crystal, system, theory, remark, result
phenol adsorbed on bare Co(0001), "coverage 1.19 per nm², intact", rev-vdW-DF2, the same calculation in r2SCAN+rVV10 missed its lab check, adsorption energy (negative if bound) -1.56 eV
"CF3COOH on amorphous Si2N2O with 1.7 NH2/nm², 3.4 OH/nm² and 3.4 NH/nm²", "molecular adsorption, coverage 0.85 nm⁻²", RPBE-D3//r2SCAN+rVV10, "not checked against measurements; one small patch, and a learned potential made the glass; the surface is metastable, as it has a lower form; at best metastable, as a reacted form is lower in r2SCAN+rVV10", adsorption energy (negative if bound) -0.77 eV
CH3CH(CH3)NCCH2* on Al/Ni-terminated NiAl(110), -, optB88-vdW//rev-vdW-DF2, the same calculation in rev-vdW-DF2 missed its lab check, "adsorption energy E_ads (negative = bound) -1.87 eV; formation energy referenced to gas-phase CH4, NH3 and H2 4.21 eV"
"tricarbonyl(1,3-cyclohexadiene)ruthenium adsorbed on Si(100)-(2×1), with one OH and one H on each dimer, and every OH on the same side of the row", "coverage 0.85 per nm², intact", HSE06-D3//r2SCAN+rVV10, not checked against measurements, adsorption energy (negative if bound) -0.70 eV
Ru(dmpd)2 adsorbed on Ru(0001) precovered with 7.5 NH per nm², "1.59 nm² cell, dmpd: 2,4-dimethylpentadienyl", r2SCAN+rVV10//rev-vdW-DF2, the same calculation in rev-vdW-DF2 missed its lab check on clean surfaces, adsorption energy E_ads (negative = bound) -0.54 eV
Si2H6 adsorbed on Rh(111) with an Si precoverage of 9.9 nm⁻², 1.01 nm² surface supercell, RPBE//rev-vdW-DF2, the same calculation in rev-vdW-DF2 missed its lab check on clean surfaces, adsorption energy E_ads (negative = bound) 0.22 eV
AlMe3 adsorbed on β-Si3N4(0001) with 6.0 NH2 and 6.0 NH per nm², "molecular adsorption, coverage 0.67 nm⁻²", CCSD(T)-corrected RPA+rSE//r2SCAN+rVV10, "not checked against measurements; counts from the monomer, though the vapour can be largely dimers", adsorption energy (negative if bound) -1.39 eV
cod adsorbed on Al-terminated θ-CuAl2(001), "cod: 1,5-cyclooctadiene", rev-vdW-DF2, this method missed its lab check, adsorption energy E_ads (negative = bound) -1.29 eV; formation energy relative to CH4(g) and H2(g) 6.90 eV
"hexafluoroacetylacetone (enol) adsorbed on hydroxylated monoclinic ZrO2(-111), with 4.5 bridging OH per nm²", "molecular adsorption, coverage 0.75 nm⁻²", ωB97M-V//r2SCAN+rVV10, "not checked against measurements; at best metastable, as a reacted form is lower in r2SCAN+rVV10; a bond of the surface opens", adsorption energy (negative if bound) -1.84 eV
NbCl5 adsorbed on monolayer MoS2 (freestanding), "molecular adsorption, coverage 0.72 nm⁻²", HSE06-D3//r2SCAN+rVV10, not checked against measurements, adsorption energy (negative if bound) -0.83 eV
atomic I adsorbed on Ni/Si-terminated NiSi(010) (axes b < a < c), -, RPBE//rev-vdW-DF2, the same calculation in rev-vdW-DF2 missed its lab check, adsorption energy E_ads (negative = bound) -2.11 eV; formation energy relative to HI(g) and H2(g) -1.07 eV
AsH3 + chlorinated monoclinic HfO2(-111) system with 2.3 terminal and 6.9 bridging Cl per nm², "molecular adsorption, coverage 0.76 nm⁻²", RPBE-D3//r2SCAN+rVV10, not checked against measurements, adsorption energy (negative if bound) -0.24 eV